DFT results

In2AlGaS6 (indium aluminum gallium sulfide) in R3 | PBE+D3 (remark: doubtful: it includes the strain energy of another functional's geometry) | mixing enthalpy with respect to R3c InGaS3 and R3c InAlS3: -0.680 meV per atom